TiSi2 in Fddd, I trapped at a vacancy of Si by PBEsol on rescaled r2SCAN geometries (remark: not checked against measurements; the small cell strains the interstitial, raising its energy) -> log10 of the vacancy-to-host-atom ratio at which half of the iodine is trapped at 100 °C -69.8, log10 of the vacancy-to-host-atom ratio at which half of the iodine is trapped at 400 °C -38.8, log10 of the vacancy-to-host-atom ratio at which half of the iodine is trapped at 800 °C -24.4
TaN in P-62m, one I atom captured by the Ta monovacancy, most stable of the nonequivalent Ta vacancy sites by PBEsol on rescaled r2SCAN geometries (remark: not checked against measurements; the small cell strains the interstitial, raising its energy; includes the vacancy's move to another kind of site) -> log10 of the vacancy-to-host-atom ratio at which half of the iodine is trapped at 100 °C -109.0, log10 of the vacancy-to-host-atom ratio at which half of the iodine is trapped at 400 °C -60.7, log10 of the vacancy-to-host-atom ratio at which half of the iodine is trapped at 800 °C -38.3
Mo in Im-3m, one iodine atom captured by a single vacancy by PBEsol on rescaled r2SCAN geometries (remark: not checked against measurements; the small cell strains the interstitial, raising its energy) -> log10 of the vacancy-to-host-atom ratio at which half of the iodine is trapped at 100 °C -141.4, log10 of the vacancy-to-host-atom ratio at which half of the iodine is trapped at 400 °C -78.1, log10 of the vacancy-to-host-atom ratio at which half of the iodine is trapped at 800 °C -48.8